Simulation summary

Ni5GaS [#123] was studied in phonons alone in r2SCAN, at 300 K, where its mean free path of conduction electrons at 300 K with the r2SCAN meta-GGA equals 5.9 nm.

RuZn5 [#189] was studied in phonons alone in r2SCAN, at 300 K, where its mean free path of conduction electrons at 300 K with the r2SCAN meta-GGA equals 6.8 nm.

Ti4BN2 [#63] was studied in phonons alone in r2SCAN, at 300 K, where its mean free path of conduction electrons at 300 K with the r2SCAN meta-GGA equals 5.7 nm.

V8GaC4 [#12] was studied in phonons alone in r2SCAN, at 300 K, where its mean free path of conduction electrons at 300 K with the r2SCAN meta-GGA equals 2.1 nm.

Within phonons alone in r2SCAN, at 300 K, Ca3YPt4 [Pm] is found to have a mean free path of conduction electrons at 300 K with the r2SCAN meta-GGA of 23.2 nm.

Sc4SiTe3 [R-3m] was studied in phonons alone in r2SCAN, at 300 K, where its mean free path of conduction electrons at 300 K with the r2SCAN meta-GGA equals 5.4 nm.

Within phonons alone in r2SCAN, at 300 K, Er6YS8 [Fm-3m] is found to have a mean free path of conduction electrons at 300 K with the r2SCAN meta-GGA of 6.5 nm.

Within phonons alone in r2SCAN, at 300 K, Pd4Sn [I4/m] is found to have a mean free path of conduction electrons at 300 K with the r2SCAN meta-GGA of 18.4 nm.

Within phonons alone in r2SCAN, at 300 K, Sc3AgS [#62] is found to have a mean free path of conduction electrons at 300 K with the r2SCAN meta-GGA of 3.4 nm.